Simulation summary

harmonic transition-state theory on rev-vdW-DF2 predicts that *Zn(C$_{2}$H$_{5}$)Cl → *Zn(C$_{2}$H$_{5}$) + *Cl over Ni(111) (remark: this method missed its lab check on barriers; no saddle, as the path falls straight to the products; a reactant or product has no intact minimum) has a log10 of the backward rate constant in s⁻¹ (300 °C, per site at unit coverages) of 9.6.
rev-vdW-DF2 gives the reaction Rh(hfac)* + O* → Rh(CF3C(O)CC(CF3)O)* + OH* on Rh(111) (hfac: hexafluoroacetylacetonate) (remark: this method missed its lab check) an activation barrier from the separately adsorbed reactants of 1.76 eV.
HSE06-D3(BJ) on r2SCAN+rVV10 geometries predicts that an antiparallel bilayer of HfS2 on GaS sliding from AbbA BaC to AbbA CbA stacking (anion positions in capital letters, lowest plane first, strained to remove the lattice mismatch) (remark: not checked against measurements) has a change in the electrostatic potential step (vacuum above minus below) of -13.3 mV and a switchable 2D polarization (half the magnitude of the change in the vertical dipole per area) of 0.059 pC/m.
HSE06 gives an O vacancy near the SiO$_{2}$/GaN interface, polar faces of GaN (depth 1.2 Å in a-SiO$_{2}$ from interface 1 with the Ga face (0001) of GaN, site with 1 Ga and 1 Si neighbours) (remark: one site in one model) a net spin moment (charge state +2) of 0.00 μB and a shortest distance across the vacancy, Si-Ga (charge state +2) of 4.61 Å.
r2SCAN+rVV10 gives the point defect B$_{\mathrm{i}}$ in 2H-MoS$_{2}$ (P6$_{3}$/mmc, hexagonal) (remark: this charge state isn't settled) a distance from the B atom to its nearest neighbour, S (charge -3) of 1.74 Å.
r2SCAN+rVV10//rev-vdW-DF2 gives the reaction Si2H6* → SiH3SiH2* + H* on Ir(111) precovered with 3.1 acac per nm² (1.61 nm² cell, acac: acetylacetonate) (remark: the same calculation in rev-vdW-DF2 missed its lab check on clean surfaces' barriers; the layer rearranges into a lower form than its reference; the layer rearranges into a higher form than its reference, and a lower one may exist; the layer has a lower arrangement that the search missed; the barrier may be too high, as the path starts above the reactants' lowest state; the search may have missed a lower arrangement of the layer; the saddle is mainly another motion than the bond's breaking) a reverse activation barrier from the separately adsorbed products of 2.36 eV.
CCSD(T)//ωB97X-D3(BJ) predicts that the reaction RhO(OH)(g) + e⁻ → RhO⁺(g) + OH⁻(g) + e⁻ (remark: not checked against measurements; some of this molecule's thresholds have a large triples correction) has a thermochemical threshold energy at 0 K of 10.10 eV.
PBE0-D3(BJ) predicts that gaseous Lu(NH2)3 has a dipole moment of 0.00 D, a HOMO energy of -6.48 eV, a computed HOMO-LUMO gap of 5.21 eV, a zero-point energy of 189.6 kJ/mol, a standard entropy at 298 K of 358 J/(mol K) and a harmonic wavenumber of the strongest infrared band of 496 cm-1.